crystal  theory  remark  ΔE of reaction with adsorbates at infinite separation [eV]
reaction SiCH3* + H* → CH4* + Si* on Si-terminated MnP-type RhSi(011) (axes b < a < c)  RPBE//rev-vdW-DF2  not checked against measurements  0.03